formula  system  method  remark  X-ray absorption cross-section σ at O K-edge peak 1 of 4 [Mb]  σ_peak (O K-edge, 2nd of 4 peaks) [Mb]  O K-edge XAS peak height (absolute cross section, 3rd of 4 peaks) [Mb]  peak absorption cross section σ_peak at the oxygen K edge (4th peak out of 4) [Mb]
amorphous InGaZnO4  O atom (neighbours Ga at 1.86 Å (which has 4 O), Zn at 1.97 Å (3 O), In at 2.06 Å (5 O); 2.23 Å from the defect) at an O vacancy (charge 0; the missing O was bonded to 2 Ga and 1 Zn; nearest metals In at 2.1 Å, Zn at 2.1 Å, Ga at 2.2 Å, Ga at 2.9 Å and In at 3.2 Å), 1 eV broadening, energies calibrated against the measured ZnO peak  r2SCAN with a full core hole  not checked against measurements; a learned potential made the glass  0.90  1.06  0.33  0.35